Calculated properties

VHfCN (R3m), +0.75% uniaxial strain along [1-100] by r2SCAN -> mean transverse strain -0.170 %
trigonal ordered In2.5Al0.5N2P (No. 156), -1% strain applied along the [11-20] axis by r2SCAN -> mean transverse strain 0.335 %
rhombohedral scandium indium selenide Sc2InSe (No. 166), -3% strain applied along the [11-20] axis by r2SCAN -> mean transverse strain 0.932 %
SrCoPdO6 (P-31m), -2% uniaxial strain along [0001] by r2SCAN -> mean transverse strain 0.482 %
tetragonal cesium copper cobalt sulfide CsCuCoS2 (No. 119), +1.5% strain applied along the [001] axis by PBEsol -> mean transverse strain -0.342 %
rhombohedral LaYSbBi (No. 160), -1% strain applied along the [11-20] axis by r2SCAN -> mean transverse strain 0.297 %
trigonal Ta2Mo2CN3 (No. 156), -0.5% strain applied along the [0001] axis by r2SCAN -> mean transverse strain 0.131 %
K2HgSiTe4 (I-42m), -0.75% uniaxial strain along [001] by HSE06 -> mean transverse strain 0.133 %
tetragonal intermetallic Ag3In (No. 139), +0.8% strain applied along the [001] axis by r2SCAN -> mean transverse strain -0.356 %
tetragonal niobium telluride Nb5Te4 (No. 87), +1% strain applied along the [001] axis by r2SCAN -> mean transverse strain -0.263 %
trigonal intermetallic Nb4Mo3Ni2 (No. 164), -1.5% strain applied along the [1-100] axis by r2SCAN -> mean transverse strain 0.588 %
rhombohedral ordered Mg0.2Cd0.8S0.6Te0.4 (No. 160), -1.5% strain applied along the [0001] axis by HSE06 -> mean transverse strain 0.453 %